Calculated properties

[r²SCAN+rVV10] Ge(110) surface with each topmost Ge atom bonded to one H atom, etch step Br2(g) → Br (on a further Ge and a further Ge) + Br (on a further H), with the surface's Ge-Ge and Ge-H parted, which frees HBr (the first reaction of Br2 near the Ge-Ge back bond of (*Ge)(*GeH)2GeH), 1.36 nm² cell (remark: its k-points omit Γ, so the gap may be too wide): theoretical gap of the thin slab with its surface states (before the step) = 2.13 eV, theoretical gap of the thin slab with its surface states (at the transition state) = 1.37 eV, theoretical gap of the thin slab with its surface states (with the products adsorbed) = 1.78 eV
[RPBE] GB diffusion of Si in the Σ5 (310)[001] symmetric tilt GB of fcc Ir (remark: the same calculation in r2SCAN missed its lab check): migration barrier of the pair of substitutional Si and a vacancy on Ir sites (along [001]) = 1.34 eV, migration barrier of the pair of substitutional Si and a vacancy on Ir sites (along [1-30]) = 1.54 eV, migration barrier of the Si interstitial or interstitialcy (along [001]) = 1.81 eV, migration barrier of the Si interstitial or interstitialcy (along [1-30]) = 1.99 eV
[r²SCAN with semicore states] amorphous In-Ga-O with In:Ga = 1:2, O atom (bonded to 3 Ga at 1.86 to 2.00 Å), defect-free, quenched sample 5 (remark: such values missed their lab check; a learned potential made the glass): quadrupole coupling C_Q of ¹⁷O = 4.15 MHz
[DFT (r2SCAN)] amorphous Ga-Zn-O with Ga:Zn = 5:1, Ga atom (neighbours O at 1.81, 1.86, 1.94 and 2.18 Å; H at 1.68 Å; nearest metal Ga at 2.95 Å; 1.68 Å from the defect) at an O vacancy holding two H (charge +2; as one H on metal and a hydroxyl; the missing O was bonded to 3 Ga; nearest metals Ga at 1.9 Å, Ga at 2.0 Å, Ga at 2.1 Å, Zn at 3.0 Å and Ga at 3.1 Å) (remark: such values missed their lab check; a learned potential made the glass): quadrupole coupling C_Q of ⁷¹Ga = -26.1 MHz, field-gradient asymmetry η = 0.22
[harmonic transition-state theory on RPBE//rev-vdW-DF2] CH₂CCH₂* → CH₂CCH* + H* on η2-CuAl(001) (Al/Cu-terminated, axis convention b < c < a): log10 of the forward rate constant in s⁻¹ (200 °C) = -4.0, log10 of the forward rate constant in s⁻¹ (300 °C) = -1.0, log10 of the forward rate constant in s⁻¹ (400 °C) = 1.1, log10 of the backward rate constant in s⁻¹ (300 °C, per site at unit coverages) = 5.9, log10 of the reaction probability per collision from the gas (300 °C) = -5.2
[r²SCAN+rVV10] Q³ α-cristobalite SiO₂(101) surface (4.9 SiOH nm⁻²), band of the O-H stretch of weakly hydrogen-bonded OH bonded to Si (the lower in wavenumber of 2 such; one mode per cell) at the reacting site after the step O-H* + BCl3 → O-BCl2* + HCl, 1.6 nm² cell (remark: such values missed their lab check in r2SCAN+rVV10; the product may have lower forms; rough for a hydrogen-bonded group): anharmonic wavenumber (Morse estimate) = 3482 cm-1
[hybrid DFT (HSE06)] A-type La₂O₃, substitutional carbon impurity at the oxygen site (C_O), net spin 1 μB at charge +5 and 0 μB at charge +4, in a metastable form at charge +5 (remark: it has rearranged away from the named sites; one charge is never the lowest (negative U); an unsure charge correction; from an extrapolated curve; such barriers missed their lab check, and real ones can be far lower): classical capture barrier from the configuration-coordinate curves (electron capture at charge +5) = 1.41 eV, Marcus capture barrier (electron capture at charge +5) = 1.77 eV
[r²SCAN+rVV10] one Cs atom on free-standing monolayer 1T-PtS2 with two S vacancies, one in each face and as close as they can be, at the transition state for passing through: distance from the sheet's mid-plane = 0.50 Å, Bader charge of Cs = 0.79 e, Hirshfeld moment of Cs = 0.02 μB, net spin moment = 1 μB, shortest Cs-Pt distance = 2.97 Å, shortest Cs-S distance = 3.50 Å